Simulation summary

According to detailed balance with unit sticking on rev-vdW-DF2, MoO2Br2 on Mo(111) (remark: this method missed its lab check on binding energies) has a log10 of the desorption rate constant in s⁻¹ (200 °C) of -49.7, a log10 of the desorption rate constant in s⁻¹ (300 °C) of -37.8 and a log10 of the desorption rate constant in s⁻¹ (400 °C) of -29.6. At the detailed balance with unit sticking on optB88-vdW//rev-vdW-DF2 level, CH3 adsorbed on Ru(10-15) (remark: the same calculation in rev-vdW-DF2 missed its lab check on binding energies) shows a log10 of the desorption rate constant in s⁻¹ (200 °C) of -10.1, a log10 of the desorption rate constant in s⁻¹ (300 °C) of -5.6 and a log10 of the desorption rate constant in s⁻¹ (400 °C) of -2.4. At the detailed balance with unit sticking on optB88-vdW//rev-vdW-DF2 level, the Si-terminated MoSi2(10-11) slab (hexagonal bulk structure) with SiF2I2 adsorbed (remark: the same calculation in rev-vdW-DF2 missed its lab check on binding energies) shows a log10 of the desorption rate constant in s⁻¹ (200 °C) of 10.7, a log10 of the desorption rate constant in s⁻¹ (300 °C) of 11.7 and a log10 of the desorption rate constant in s⁻¹ (400 °C) of 12.4.